With r²SCAN+rVV10 with HSE06 band edges, we obtain for single-layer HfSe₂ contacted by Pt (111) (remark: this method failed a lab check: a barrier's change between two contacts, against spectra) an electron barrier of 0.451 eV and a hole barrier of 0.685 eV. Calculations on the Fd3̄m Ge (100)/P4/nmm PbClF (001) heterointerface with r²SCAN+rVV10 with HSE06 band edges yield a valence offset (film less substrate) of 2.90 eV and a conduction offset (film less substrate) of -0.719 eV. With r²SCAN+rVV10 with HSE06 band edges, we obtain for the R3̄m MgB₉N (0001)/P4₂/mnm SnO₂ (101) heterointerface a valence offset (film less substrate) of 2.17 eV and a conduction offset (film less substrate) of 1.67 eV. With r²SCAN+rVV10, we obtain for P42/mnm Ti2N(110) on Fm-3m Cu(111), fit 2 a work of separation of 3.40 J/m², a shortest distance across of 2.43 Å and a contact potential of -1.24 eV.